PBEsol run on intermetallic Ca2AgIn (110) surface (Fm-3m), 10.5-Å-thick slab finished: surface energy γ = 0.68 J/m²
PET-OMat-S (machine-learned potential) run on intermetallic V4W3Mn (P4/mmm) finished: compression modulus = 232 GPa
PBEsol run on Ti7VSi8 (titanium vanadium silicide) (Pmmm) finished: density of electronic states g(E) within roughly 0.4 eV on either side of the Fermi level = 0.625 states/eV per atom
HSE06 run on Cr2InSe4 (chromium indium selenide) (I41/amd), Zn_In, 1/4 substitution finished: net spin magnetization integrated over the cell = 26.57 μ_B, largest atomic spin magnetic moment = 3.363 μ_B